DFT results

crystal; system; method; remark; ⁹¹Zr principal hyperfine coupling constant of smallest magnitude [MHz]; ⁹¹Zr hyperfine interaction tensor eigenvalue of second-largest magnitude [MHz]; largest-magnitude principal value of the ⁹¹Zr hyperfine tensor [MHz]
monoclinic ZrO2; substitutional calcium on the zirconium site (Ca_Zr), charge -1, spin 1/2, about C1 symmetry, nucleus: Zr with 7 O at 2.05 to 2.24 Å, 2.22 Å from the atom with the most spin; DFT-HSE06; "this charge is never the stable one; the isotropic part is numerically unsure by about 3 MHz; the isotropic part lacks core polarization"; 8.91; 9.71; 10.9